Simulation summary

When Sc3ZnIn2 (space group P4/mmm) is calculated with r2SCAN, the bulk modulus K is 76 GPa. When Al2CuSiSr (space group No. 107) is calculated with r2SCAN, the average partial charge on strontium by Bader partitioning is 1.33 e, the average partial charge on copper by Bader partitioning is -1.76 e, the average partial charge on aluminum by Bader partitioning is 1.24 e and the average partial charge on silicon by Bader partitioning is -2.05 e. When AuFePd2 (space group No. 123) is calculated with r2SCAN, the Fe local moment is 3.43 Bohr magnetons and the Pd local moment is 0.28 Bohr magnetons. We ran r²SCAN+rVV10 on C6H7N2NaO6 (space group No. 2) and found that its enthalpy of formation is -0.74 eV/atom. When Ca3Sr5Te8 (space group No. 166) is calculated with r²SCAN+rVV10, the cell volume per atom is 35.1 A^3/atom. When BLa2Pd6Si (space group No. 166) is calculated with r2SCAN, the electric field gradient Vzz at La is -0.32 ×10²¹ V/m², the EFG asymmetry parameter η at the La site is 0.00, the La quadrupolar coupling constant CQ (absolute value) is 1.59 MHz, the frequency of the uppermost La NQR line is 0.341 MHz, the electric field gradient Vzz at Pd is 10.3 ×10²¹ V/m² and the EFG asymmetry parameter η at the Pd site is 0.69. We ran r2SCAN on Ga3PdPt4Y2 (space group No. 115) and found that its enthalpy of formation is -0.99 eV/atom. When AgIrO4 (space group No. 2) is calculated with r2SCAN, the Ag 4d orbital occupancy per atom is 9.4, the occupied Ag 4d band center relative to the Fermi level is -3.20 eV, the Ir 5d orbital occupancy per atom is 6.1, the occupied Ir 5d band center relative to the Fermi level is -5.22 eV, the O 2p orbital occupancy per atom is 4.8 and the occupied O 2p band center relative to the Fermi level is -4.08 eV. When monoclinic lanthanum vanadate is calculated with r2SCAN, the mean Bader basin volume V_Bader of La is 17.9 Å³, the mean Bader basin volume V_Bader of V is 7.4 Å³ and the mean Bader basin volume V_Bader of O is 14.6 Å³. When IrRu5Sc6 (space group No. 71) is calculated with r2SCAN, the R at λ = 450 nm is 40 %, the R at λ = 550 nm is 42 %, the R at λ = 633 nm is 32 % and the R at λ = 650 nm is 30 %. We ran r2SCAN on OSi2Sr2Y2 (space group No. 139) and found that its electric field gradient Vzz at Si is -0.91 ×10²¹ V/m², its EFG asymmetry parameter η at the Si site is 0.00, its electric field gradient Vzz at O is 1.66 ×10²¹ V/m², its EFG asymmetry parameter η at the O site is 0.00, its O quadrupolar coupling constant CQ (absolute value) is 1.03 MHz and its frequency of the uppermost O NQR line is 0.309 MHz. When FeLa4OS6 (space group No. 8) is calculated with r2SCAN, the average partial charge on lanthanum by Bader partitioning is 1.98 e, the average partial charge on iron by Bader partitioning is 0.85 e, the average partial charge on oxygen by Bader partitioning is -1.37 e and the average partial charge on sulfur by Bader partitioning is -1.23 e. We ran r²SCAN+rVV10 on C7H8S3 (space group No. 19) and found that its mean Bader basin volume V_Bader of C is 10.0 Å³, its mean Bader basin volume V_Bader of H is 6.2 Å³ and its mean Bader basin volume V_Bader of S is 25.6 Å³. We ran r2SCAN on Ga5RhSc3 (space group No. 38) and found that its mean Bader basin volume V_Bader of Sc is 11.9 Å³, its mean Bader basin volume V_Bader of Rh is 21.1 Å³ and its mean Bader basin volume V_Bader of Ga is 20.0 Å³. We ran r²SCAN+rVV10 shifted to the HSE06 gap on I6KNp (space group No. 12) and found that its n∞ is 2.65, its ε∞ is 7.02, its refractive index at a wavelength of 589 nm is 2.04, its long-wavelength refractive-index anisotropy is 0.259, its Δn at 589 nm is 0.352 and its energy at which direct absorption first reaches 1 per micrometre is 0.61 eV. We ran r2SCAN on KPS4Sn (space group No. 14) and found that its elastic tensor component C46 is 3.9 GPa.